Crystal & Space group & System & Method & Remark & Result & experiment \\
\hline
Bi4 Ca1 Mg5 & P$\bar{3}$m1 & - & HSE06 & without spin-orbit coupling & calculated energy band gap 0.6 eV & - \\
Pb1 Sr3 Te4 & R$\bar{3}$m & - & r2SCAN+rVV10 & - & density 5.59 g/cm3; decomposition energy (negative if stable) 14 meV per atom; E$_{coh}$ 4.01 eV per atom & - \\
HfZrPt2Ge2 & P-4m2 & - & r2SCAN & - & shear elastic modulus 67 GPa; E-modulus 177 GPa & - \\
Bi4 Mg2 O15 Pb1 Ti3 & R3c & - & HSE06 & - & magnetic moment per atom 0.0 μ_B/atom & - \\
Nb1 P2 & Cmc2$_1$ & (010) slab & r2SCAN & - & workfunction 5.4 eV & - \\
Cu2 In1 Sc2 & P4/mbm & (001) slab & r2SCAN & - & γ$_{surf}$ 1.5 J/m² & - \\
Ag1 Ga1 Te2 & I$\bar{4}$2d & temperature: 300 & r2SCAN+rVV10 & - & largest eigenvalue of κ$_{lat}$ (r2SCAN, phonon BTE, T = 300 K) 1.60 W/(m K); r2SCAN-BTE orientationally averaged lattice thermal conductivity at 300 K in the isotopically pure limit 1.59 W/(m K); 4-phonon to total scattering rate ratio for heat-carrying modes (phonon BTE, r2SCAN, 300 K) 27.0 %; Λ$_{50}$ at 300 K (phonon BTE, r2SCAN) 45.0 nm; κ$_{ph}$,a (300 K, r2SCAN BTE) 1.60 W/(m K); phonon thermal conductivity along b at 300 K from r²SCAN Boltzmann transport calculations 1.60 W/(m K) & thermal conductivity 1 W/(m K) (chalcopyrite, 300 K) \\
MgZn3O4 & P-4m2 & temperature: 300, grain: 20 & Boltzmann equation in PET-MAD, on a structure that the potential relaxed and DFT didn't & - & isotropic average of the lattice thermal conductivity κ$_l$ at 300 K from MLP-based BTE calculations 35.21 W/(m K); largest principal value of the lattice thermal conductivity tensor at 300 K (machine learning interatomic potential, phonon BTE) 37.45 W/(m K); LTC in the most thermally resistive direction at 300 K from the phonon Boltzmann equation with MLIP force constants 30.73 W/(m K); κ$_L$,max/κ$_L$,min at 300 K (MLIP, BTE) 1.22; orientation-averaged phonon thermal conductivity at 300 K excluding phonon-isotope scattering (BTE with MLIP force constants) 38.25 W/(m K); MLIP-BTE average phonon linewidth normalized by frequency at 300 K 0.77 % & - \\
VSe & P63/mmc & temperature: 300 & HSE06 & without scattering by spins & largest eigenvalue of the κ$_l$ tensor at 300 K (HSE06 + BTE) 23.82 W/(m K); mean phonon thermal conductivity κ$_{ph}$ at 300 K for isotopically pure material (Boltzmann transport, HSE06) 19.85 W/(m K); BTE-calculated a-axis lattice thermal conductivity κ$_L$ at T = 300 K at the HSE06 level 15.99 W/(m K); BTE-calculated LTC along the b axis at 300 K using HSE06 15.99 W/(m K); component of the lattice thermal conductivity tensor along c at 300 K (DFT-HSE06, BTE) 23.82 W/(m K) & - \\
GdRuZnB6 & Pbam & - & r2SCAN & - & K$_0$ 211 GPa & - \\
H2 Ni1 Pb1 Pr1 & P6$_3$/mmc & - & r2SCAN & - & density 9.10 g/cm3; decomposition energy (negative if stable) 8 meV per atom; DOS at E$_F$ 0.26 per eV per atom & - \\
Mg4 N4 Zr1 & P$\bar{1}$ & - & r2SCAN & - & largest eigenvalue of κ$_{lat}$ (r2SCAN, phonon BTE, T = 300 K) 7.83 W/(m K) & - \\
Al2 O6 Sr3 & R3c & temperature: 300 & Boltzmann equation in r2SCAN & - & r2SCAN BTE lattice thermal conductivity at 300 K, averaged over x, y and z 1.05 W/(m K); average frequency-normalised phonon broadening at 300 K at the r2SCAN level 6.4 %; relative coherence contribution to the lattice thermal conductivity at 300 K (r2SCAN) 65 % & - \\
Ge2 O10 Po3 & P$\bar{1}$ & - & HSE06 & - & ΔH$_f$ -1.2 eV per atom & - \\
KCuS & Cmcm & - & r2SCAN+rVV10 & - & ΔH$_f$ -0.8 eV per atom & - \\
AlGe2Si2As & P3m1 & (10-12) surface & r2SCAN & may be polar & γ$_{surf}$ 1.3 J/m² & - \\
Ba3 Bi1 N1 & R$\bar{3}$m & - & r2SCAN+rVV10 & - & shear elastic modulus 21 GPa; E-modulus 52 GPa & - \\
CaIn3F8 & Pm-3m & - & r2SCAN+rVV10 & - & intraband plasma frequency for a-axis polarisation 2.52 eV; ω$_p$,b 2.52 eV; plasma energy along the c direction 2.52 eV; largest principal value of the plasma frequency tensor 2.52 eV & - \\
Al1 Pt5 Te2 & I4/mmm & spin-orbit: if heavy & the bands' velocities (r2SCAN, with PBEsol's spin-orbit correction) & - & plasma frequency (r2SCAN, with any SOC correction) 2.46 eV & - \\
GeTe & Cmcm & - & r2SCAN & - & density 5.77 g/cm3; decomposition energy (negative if stable) 92 meV per atom; E$_{coh}$ 3.05 eV per atom & GeTe (R3m): density 6.2 g/cm³, cohesive energy 589 kJ/mol (heats of formation) \\
Nb1 Ti1 & Cmmm & - & r2SCAN & - & site magnetic moment (max.) 0.81 μB; μ_0M_s 0.38 T; absolute value of the spin polarization at E$_F$ 19 %; energy advantage of parallel spin alignment over the best alternative arrangement 8 meV per magnetic atom & - \\
Bi6 O12 Se1 & R$\bar{3}$ & - & r2SCAN & - & K$_0$ 77 GPa & - \\
Ga1 In1 Te2 & R3m & - & r2SCAN & - & K$_0$ 16 GPa & - \\
Cs1 In1 Rb1 Sb2 & Pnma & - & HSE06 & - & calculated energy band gap 1.4 eV & - \\
Ge1 Na1 O4 Rh1 & P2$_1$/m & temperature: 300 & r2SCAN & - & κ$_L$,c(300 K) from DFT (r2SCAN) + phonon BTE 3.65 W/(m K) & - \\
Al2 As4 Mg1 Si1 & P$\bar{4}$2m & temperature: 300 & r2SCAN & - & κ$_L$,c(300 K) from DFT (r2SCAN) + phonon BTE 40.30 W/(m K) & - \\
N8 Sc3 Zr5 & R$\bar{3}$m & - & isotropic Eliashberg theory in r2SCAN & - & isotropic Migdal–Eliashberg critical temperature 7.1 K & - \\
Cs6BeBi2Te & R-3m & temperature: 300 & Boltzmann equation in r2SCAN+rVV10 & - & mean phonon thermal conductivity κ$_{ph}$ at 300 K calculated using r2SCAN with van der Waals corrections 0.49 W/(m K); lattice thermal conductivity along the least conductive direction at 300 K (BTE, r2SCAN) 0.43 W/(m K); κ$_L$ anisotropy (max/min) at 300 K from the r²SCAN phonon BTE 1.22; mean ratio of phonon line width to phonon frequency at 300 K (DFT-BTE, r2SCAN) 4.30 %; off-diagonal fraction κ$_{OD}$/κ$_L$ at 300 K (BTE, r2SCAN) 14.51 % & - \\
N1 O1 Sc2 & P4/mmm & - & r2SCAN & - & ΔH$_f$ -2.7 eV per atom & - \\
As4 Cd2 Si1 Sn1 & I$\bar{4}$ & - & r2SCAN+rVV10 & - & calculated direct band gap 0.58 eV & - \\
As4 Th3 & Pnma & - & Boltzmann equation in r2SCAN & - & off-diagonal fraction κ$_{OD}$/κ$_L$ at 300 K (BTE, r2SCAN) 9.64 %; mean ratio of phonon line width to phonon frequency at 300 K (DFT-BTE, r2SCAN) 1.53 % & - \\
Be4 Mo1 O7 & F$\bar{4}$3m & - & HSE06 & - & calculated energy band gap 3.1 eV & - \\